| Crystal | Symmetry | Functional | Formation energy [eV per atom] |
|---|---|---|---|
| Li₂BO₂F | Pmc2₁ | r2SCAN meta-GGA | -2.74 |
| Be₂Pd₂V | P4mm | r2SCAN meta-GGA | -0.40 |